First-principles data

Formula	Symmetry	System	measured	Functional	Remark	Result
rhombohedral silver indium disulfide (11-20) surface	R-3m	3.8 Å thick film	-	GGA-PBE	-	specific surface energy 0.05 J/m^2
monoclinic ordered MnSi0.5Ge0.5 (100) surface	P21	13.7 Å thick film	-	GGA-PBEsol	-	specific surface energy 1.90 J/m^2
α-cristobalite silicon(IV) oxide (001) surface	P41212	12.4 Å thick film	SiO2 (amorphous): electron affinity 0.9 eV (300 K, approximate)	GGA-PBE	-	electron affinity 4.38 eV
tetragonal Al7 Cu1 La2	P4mm	silver incorporated on the copper sublattice, 1 in every 4 substituted	-	r²SCAN+rVV10	doubtful: it includes the strain energy of another functional's geometry	substitution energy 0.22 eV
tetragonal ordered Sc0.5In0.5N (110) surface	P4/mmm	9.1 Å thick film	-	rev-vdW-DF2	-	valence band maximum below the vacuum level 4.05 eV
cubic Ag1 Sn2	Fm-3m	indium incorporated on the tin sublattice, 1 in every 16 substituted	-	rev-vdW-DF2	doubtful	density of electronic states g(E) within roughly 0.4 eV on either side of the Fermi level 0.478 states/eV per atom
orthorhombic Cu3 Ni1	Cmmm	neutral copper on the nickel site, 32-site supercell, μ_Cu at the Cu-rich limit	-	GGA-PBE	doubtful: it includes the strain energy of another functional's geometry	defect formation enthalpy ΔH_f 0.10 eV
hexagonal Co1 La2 Ni7 Zn2	P-6m2	-	-	optB88-vdW	doubtful: it includes the strain energy of another functional's geometry	heat of formation -0.31 eV per atom
tetragonal F1 H1 Na2 (110) surface	P4/mmm	4.7 Å thick film	-	SevenNet-l3i5+D3(BJ) (machine-learned potential)	-	specific surface energy 0.39 J/m^2
BaCaZr2O6	Imm2	(100) surface, 11.7 Å film	-	AM05	doubtful: it includes the strain energy of another functional's geometry	specific surface energy 1.06 J/m^2
orthorhombic ordered Sr0.5Ca0.5H2	Pmc21	-	-	PET-MAD-S 1.6 (machine-learned potential)	-	atomic volume 13.3 Å³/atom
orthorhombic ordered W0.5Mo0.5N (100) surface	Imm2	4.3 Å thick film	-	GGA-PBEsol	-	WF 4.32 eV